Calculated properties

* (010) CuIn$_4$Nb$_5$O$_{20}$ surface [P$\bar{1}$]: DFT-r2SCAN H adsorption energy at an anion site -2.30 eV
* manganese aluminum [P4/nmm]: DFT-r2SCAN rigidity modulus 48 GPa, Young's modulus 120 GPa
* (10$\bar{1}$4) Al$_2$F$_7$ surface [R3m]: DFT-r2SCAN (remark: may be polar) surface formation energy 0.97 J m⁻²
* Hf$_2$Zr$_6$C$_7$ [Fm$\bar{3}$m]: DFT-r2SCAN mean surface energy of the equilibrium morphology 1.76 J m⁻², fraction of the Wulff shape covered by the predominant {hkl} family 100 %, equilibrium crystal shape (ECS) flatness 1, elongation of the Wulff shape 1, sphericity Ψ of the equilibrium particle shape 0.81, energy of formation of a 5 nm nanocrystal -0.750 eV/atom
* Lu$_2$HfO$_4$S [R$\bar{3}$m]: DD-r2SCANH with spin-orbit coupling theoretical E$_{gap}$ 5.32 eV
* Pt$_{19}$Ag$_6$Au$_5$B$_4$ [Pm]: DFT-r2SCAN rigidity modulus 51 GPa, Young's modulus 141 GPa
* (10$\bar{1}$1) ThNi$_2$ surface [P6/mmm], ISPIN = 1: DFT-r2SCAN surface formation energy 1.30 J m⁻²
* Cs2La2Ta3NbO14 [Cmm2]: DFT-HSE06 E$_{form}$ -3.03 eV/atom
* Th2CdZnAs2N2 [R-3m]: DFT-HSE06 theoretical smallest direct gap 1.14 eV, bandgap calculated with spin–orbit coupling (SOC) 1.00 eV
* (11$\bar{2}$1) Co$_3$Ni$_3$GeP$_2$ surface [P$\bar{6}$2m], ISPIN = 1: DFT (LDA) surface formation energy 2.03 J m⁻²
* Ti5Si2Te2 [Cmce]: DFT-r2SCAN mass per unit volume 5.76 g cm⁻³, ΔE vs. competing phases 37 meV atom⁻¹, cohesive energy of the solid 4.93 eV/atom, N(E$_F$) 0.44 per eV per atom
* Cu2CdZrO4 [P2/c]: DFT-r2SCAN volume 14.2 A^3/atom